Calculated properties

The (201) surface of PtGa (P213) was studied in r2SCAN, where its work function equals 4.80 eV.
Within r2SCAN+rVV10, In₅SbTe₄ (110) (#139) is found to have a work function of 4.48 eV.